Simulation summary

Stillinger-Weber (force field) predicts that a sheet of Mo3WS8 (remark: doubtful: the cell and its end members may not have kept one structure) has an energy of mixing from WS2 and MoS2 as such sheets of 0.048 meV/atom.